- Ni$_{4}$Te$_{3}$SO$_{4}$ (I4mm): DFT-PBEsol (remark: doubtful: the cell and its end members may not have kept one structure) excess enthalpy over a mechanical mixture of P4/nmm NiTeO and P4/nmm NiSO -9.761 meV atom⁻¹